First-principles data

[revPBE] TiTaNb2Co4 in Amm2: electronic density of states near the Fermi level (within about 0.2 eV) = 0.909 states/eV per atom
[rev-vdW-DF2] HfSi2 (hafnium disilicide) in P6/mmm: electronic density of states near the Fermi level (within about 0.2 eV) = 0.533 states/eV per atom, ⟨vF⟩ = 7.354 10⁵ m/s, relative energy E_rel (reference: Cmcm structure) = 427.0 meV/atom
[r2SCAN meta-GGA] Ti3MoN2 in Imm2, -3% biaxial strain in the (001) plane, other dimensions held: electronic density of states near the Fermi level (within about 0.2 eV) = 0.584 states/eV per atom
[DFT (PBEsol)] PtAl5 in P4/mmm, on the lattice of NiAl5: electronic density of states near the Fermi level (within about 0.2 eV) = 0.376 states/eV per atom
[DFT-LDA] WReSe4 in P-6m2: electronic density of states near the Fermi level (within about 0.2 eV) = 0.621 states/eV per atom, electron spin polarization in an energy window around EF = 4.40 %, maximum local spin moment = 0.152 Bohr magnetons
[WC] WRu2Al in Fm-3m, on the lattice of WFe2Al: electronic density of states near the Fermi level (within about 0.2 eV) = 0.792 states/eV per atom, ⟨vF⟩ = 3.066 10⁵ m/s
[DFT (PBE)] ordered HgSe0.4Te0.6 in R-3m, on the lattice of Cd5Se2Te3 (remark: doubtful): electronic density of states near the Fermi level (within about 0.2 eV) = 0.525 states/eV per atom
[DFT (PBE)] MgCuSbBr in P4/mmm: electronic density of states near the Fermi level (within about 0.2 eV) = 0.610 states/eV per atom, ⟨vF⟩ = 4.409 10⁵ m/s
[DFT (PBEsol)] TiWRu2 in P4/mmm: electronic density of states near the Fermi level (within about 0.2 eV) = 0.700 states/eV per atom, ⟨vF⟩ = 4.660 10⁵ m/s
[PW91] HgNb2 in P63/mmc: electronic density of states near the Fermi level (within about 0.2 eV) = 0.635 states/eV per atom
[DFT (PBEsol)] WVN2 in Imm2: electronic density of states near the Fermi level (within about 0.2 eV) = 0.489 states/eV per atom, ⟨vF⟩ = 4.095 10⁵ m/s
[DFT (PBEsol)] Mo3Ru3P2 in Pm, at 4 GPa: electronic density of states near the Fermi level (within about 0.2 eV) = 0.730 states/eV per atom
[r2SCAN meta-GGA] HfWVC3 in P3m1: electronic density of states near the Fermi level (within about 0.2 eV) = 0.397 states/eV per atom
[DFT (PBEsol)] ordered TaGe0.5Si1.5 in C2: electronic density of states near the Fermi level (within about 0.2 eV) = 0.329 states/eV per atom
[DFT (PBE)] CaAg in Cmcm: electronic density of states near the Fermi level (within about 0.2 eV) = 0.588 states/eV per atom, ⟨vF⟩ = 5.566 10⁵ m/s
[DFT (PBE)] PtPd3GeSi3 in Pm: electronic density of states near the Fermi level (within about 0.2 eV) = 0.288 states/eV per atom
[DFT (PBE)] FeCoPdNi in Pmmm, +1.2% shear strain between [001] and [100]: electronic density of states near the Fermi level (within about 0.2 eV) = 0.669 states/eV per atom, electron spin polarization in an energy window around EF = -58.29 %, maximum local spin moment = 2.897 Bohr magnetons, total energy per atom referenced to zero strain = 0.724 meV/atom, τ_shear = 1.454 GPa
[DFT (PBE)] PtCoNi2B2 in Fmm2: electronic density of states near the Fermi level (within about 0.2 eV) = 0.613 states/eV per atom, electron spin polarization in an energy window around EF = -8.01 %, maximum local spin moment = 0.858 Bohr magnetons
[DFT-LDA] orthorhombic nickel monogermanide: electronic density of states near the Fermi level (within about 0.2 eV) = 0.288 states/eV per atom
[DFT (PBE)] ordered HfSi0.75Ge0.25 in Cmmm, on the lattice of Ti4Si3Ge: electronic density of states near the Fermi level (within about 0.2 eV) = 0.329 states/eV per atom
[optB88-vdW] ThHg2 in P63/mmc, -3.6% biaxial strain in the (10-10) plane: electronic density of states near the Fermi level (within about 0.2 eV) = 0.620 states/eV per atom
[r2SCAN meta-GGA] ordered Sn0.25Si0.75C in Cm: electronic density of states near the Fermi level (within about 0.2 eV) = 0.169 states/eV per atom
[MS2] PbSnGeTe4, sheet (remark: doubtful: the average over energy may be far from the value at the Fermi level itself, and can even change the other way): electronic density of states near the Fermi level (within about 0.2 eV) = 0.493 states/eV per atom
[DFT (PBEsol)] ordered Hf1.5Zr1.5C2 in P3m1, on the lattice of Hf3Ti3C4: electronic density of states near the Fermi level (within about 0.2 eV) = 0.200 states/eV per atom
[DFT (PBEsol)] VWCN in P3m1, on the lattice of NbWCN: electronic density of states near the Fermi level (within about 0.2 eV) = 0.192 states/eV per atom, ⟨vF⟩ = 2.519 10⁵ m/s, direction-averaged ωp = 1.726 eV, ab-plane unscreened plasma frequency = 1.721 eV, free-carrier plasma energy in the c direction = 1.735 eV, ρ0λ averaged over transport directions = 48.23 10⁻¹⁶ Ω m²
[LDA (VWN)] B2 CoFe in Pm-3m, at 3 GPa: electronic density of states near the Fermi level (within about 0.2 eV) = 0.821 states/eV per atom, electron spin polarization in an energy window around EF = -67.43 %, maximum local spin moment = 2.642 Bohr magnetons [observed: CoFe (Pm-3m) at ambient pressure: ordered moment 2.9 μB (for Fe)]
[r2SCAN meta-GGA] Co3PdSi4 in R3, +0.5% uniaxial strain along [0001]: electronic density of states near the Fermi level (within about 0.2 eV) = 0.412 states/eV per atom, total energy per atom referenced to zero strain = 0.255 meV/atom, tension-positive uniaxial stress = 1.323 GPa
[DFT (PBE)] TaMoS2Se2, ultrathin sheet (remark: doubtful): electronic density of states near the Fermi level (within about 0.2 eV) = 0.465 states/eV per atom
[DFT (PBE)] L10-ordered MnGa: electronic density of states near the Fermi level (within about 0.2 eV) = 0.459 states/eV per atom, ⟨vF⟩ = 5.383 10⁵ m/s, electron spin polarization in an energy window around EF = -29.75 %, maximum local spin moment = 2.835 Bohr magnetons
[DFT-LDA] NiSi2 in Fm-3m: electronic density of states near the Fermi level (within about 0.2 eV) = 0.287 states/eV per atom, ⟨vF⟩ = 6.770 10⁵ m/s, polycrystalline shear modulus in the Voigt-Reuss-Hill approximation = 56.12 GPa, E_VRH = 150.8 GPa, C11 = 205.5 GPa, C12 = 138.1 GPa
[DFT (PBE)] Ta5Al2C3 in R-3m: electronic density of states near the Fermi level (within about 0.2 eV) = 0.197 states/eV per atom
[DFT (PBEsol)] L12 ScPd3 in Pm-3m: electronic density of states near the Fermi level (within about 0.2 eV) = 0.666 states/eV per atom